Crystal; Space group; Case; Functional; Remark; Initial-state Ga 2p core-level binding-energy shift relative to the perfect crystal, averaged over 12 atoms 3.3 Å from the defect center [eV]
wurtzite GaN; P63mc; W on Ga's site, charge +3; r2SCAN; such values missed their lab check, which had only other elements; 1.40